Calculated properties

Compound, System, Functional, "Mean distance from P to 3 Ge neighbours (for the defect's P, 64-site cell, one k-point) [Å]"
Ge, "indium–phosphorus defect pair (In_Ge–P_Ge), at the measured lattice, charge 0, C3v symmetry", HSE06 hybrid DFT, 2.387